Calculated properties

Crystal  Space group  Case  Functional  Remark  Substitution energy E_sub [eV]
Cu2InMnSe4  #121  Mg dopant on an In site, 1-in-4 replacement  GGA-PBEsol  -  -0.81
stannite-type Cu2ZnSiS4  -  Te dopant on a S site, 1-in-16 replacement  PET-OMat-S (machine-learned potential)  -  1.22
MoCu3Te4  #215  Se dopant on a Te site, 1-in-16 replacement  r²SCAN  -  -0.41
SrSnTeO6  #149  In dopant on a Sn site, 1-in-6 replacement  PET-OMat-S (machine-learned potential)  -  1.52
Zr3AlC2 MAX phase  -  Ti dopant on a Zr site (3-fold site), 1-in-24 replacement  r²SCAN  -  0.13
Zn8S3Se2Te3  #6  Sb dopant on a Se site (site 2 of 2), 1-in-4 replacement  mBEEF  doubtful: it includes the strain energy of another functional's geometry  2.05
trigonal LuH3  -  Ca dopant on a Lu site, 1-in-6 replacement  PET-MAD-S 1.6 (machine-learned potential)  -  1.13
Ta4WSe10  -  Nb dopant on a Ta site (site 4 of 4) in a sheet, 1-in-8 replacement  HSE  doubtful: it includes the strain energy of another functional's geometry  -0.14
LiNbO2  #194  Ru dopant on a Li site, 1-in-8 replacement  r²SCAN  -  7.37
Sr7Ag3  #186  In dopant on an Ag site, 1-in-12 replacement  PET-OMat-S (machine-learned potential)  -  -0.12
CuAl2-type Ta2Ni  -  Al dopant on a Ni site, 1-in-8 replacement  GGA-PBEsol  -  0.56
VPd5As  #123  Zn dopant on a Pd site (11-fold site), 1-in-20 replacement  SevenNet-l3i5 (machine-learned potential)  -  0.15
TlSnGaF6  #143  Ag dopant on a Sn site, 1-in-6 replacement  PET-OMat-S (machine-learned potential)  -  2.37
Pd9Cu2Zn  #123  Al dopant on a Zn site, 1-in-4 replacement  r²SCAN  -  -1.12
hexagonal WC  -  Mn dopant on a W site, 1-in-18 replacement  HSE  -  3.26
fluorite-type PtIn2  -  Co dopant on an In site, 1-in-16 replacement  HSE  -  1.01